Simulation summary

[r2SCAN+rVV10] NbFeSr2O6 (space group P2_1/c), neutral V_Nb, 40-site supercell, all Δμ = 0 relative to the elemental phases (remark: not the ground state): E_f = 11.52 eV
[DFT-PBEsol] Ga7P2As3Sb2 (space group P1), neutral V_Sb (site 1 of 2), 28-site supercell, all Δμ = 0 relative to the elemental phases: E_f = 2.47 eV
[DFT-PBEsol] Cu4Ni3 (space group I4/mmm), neutral Ni_Cu (site 1 of 2), supercell of 35 atoms, under nickel-rich conditions: E_f = 0.10 eV
[MACE-MPA-0 (machine-learned potential)] ZnRuSr2O6 (space group I4/m), neutral V_O (6-fold site), 40-site supercell, all Δμ = 0 relative to the elemental phases: E_f = 1.91 eV
[DFT-PBEsol] LaY3As4 (space group Cmmm), neutral La interstitial, 32-atom cell, from the pure elements: E_f = 3.32 eV
[DFT-PBEsol] SrBi2HfO6 (space group R3), neutral Li interstitial, 30-atom cell, from the pure elements: E_f = 0.22 eV
[MACE-MPA-0 (machine-learned potential)] La5B2N4O2 (space group P-1), neutral V_La (6-fold site), 26-site supercell, all Δμ = 0 relative to the elemental phases: E_f = 2.38 eV
[SevenNet-l3i5 (machine-learned potential)] CsAgBr2Cl (space group I4/mmm), neutral Br-on-Cl antisite, 30-atom cell, from the pure elements: E_f = 0.20 eV
[DFT-HSE06] ordered BeZn2S0.5Se2.5 (space group P3m1), neutral S_Se (site 4 of 5), 48-site supercell, all Δμ = 0 relative to the elemental phases: E_f = -0.35 eV
[MACE-MPA-0 (machine-learned potential)] Mo3TiHf2N6 (space group P1), neutral Ti_Mo (site 2 of 3), 36-site supercell, all Δμ = 0 relative to the elemental phases: E_f = -2.63 eV
[SOGGA11] ZrHf2Sc3N6 (space group C2/m), neutral Sc_Hf, 36-site supercell, all Δμ = 0 relative to the elemental phases (remark: doubtful: it includes the strain energy of another functional's geometry): E_f = 0.07 eV
[r2SCAN+SOC] WTi5C4Si2 (space group P3m1), neutral Ti vacancy (site 5 of 5), 48-atom cell, from the pure elements (remark: doubtful: it includes the strain energy of another functional's geometry): E_f = 6.45 eV
[OFR2] Al3CuTi2 (space group P3m1), neutral Al_Ti (next to 3 Al, 3 Cu and 6 Ti), 24-site supercell, all Δμ = 0 relative to the elemental phases (remark: doubtful: it includes the strain energy of another functional's geometry): E_f = -0.40 eV
[DFT-PBEsol] InLaF6 (space group Fm-3m), neutral La_i, 32-site supercell, all Δμ = 0 relative to the elemental phases (remark: doubtful): E_f = -0.53 eV
[DFT-HSE06] AuPt2Mg3 (space group P4/mmm), neutral V_Pt, 54-site supercell, all Δμ = 0 relative to the elemental phases (remark: doubtful: it includes the strain energy of another functional's geometry): E_f = 2.05 eV
[DFT-r2SCAN] ZnPt2IrSc4 (space group R-3m), neutral V_Zn, 32-site supercell, all Δμ = 0 relative to the elemental phases: E_f = 0.40 eV
[optB86b-vdW] D022 NbAl3 (space group I4/mmm), neutral Nb vacancy, 36-atom cell, Nb-rich (remark: doubtful: it includes the strain energy of another functional's geometry): E_f = 2.59 eV
[DFT-r2SCAN] ZnPd4Ba2As3 (space group P-4m2), neutral Zn_As (4-fold site), 30-site supercell, all Δμ = 0 relative to the elemental phases: E_f = 1.02 eV
[PET-OMAD-S (machine-learned potential)] Ga2AgSc2 (space group P4/mbm), neutral V_Ga, 30-site supercell, all Δμ = 0 relative to the elemental phases: E_f = 1.91 eV
[DFT-HSE06] Al5Cu2 (space group R-3m), neutral V_Al (next to 9 Al and 3 Cu), supercell of 49 atoms, under aluminum-rich conditions (remark: doubtful: it includes the strain energy of another functional's geometry): E_f = 0.82 eV
[BEEF-vdW] ZnCuHf4 (space group P4/mcc), neutral V_Cu, 24-site supercell, all Δμ = 0 relative to the elemental phases (remark: doubtful: it includes the strain energy of another functional's geometry): E_f = 1.25 eV
[PBEsol+D3] Cu2CdSnS3Se (space group Cm), neutral Cu vacancy, 32-atom cell, from the pure elements (remark: doubtful: it includes the strain energy of another functional's geometry): E_f = 0.78 eV
[DFT-r2SCAN] La6IrO12 (space group R-3), neutral O vacancy (next to 4 La), 38-atom cell, from the pure elements: E_f = 2.69 eV
[DFT-PBEsol] ZrCoCu4 (space group F-43m), neutral Co vacancy, 24-atom cell, from the pure elements: E_f = 1.22 eV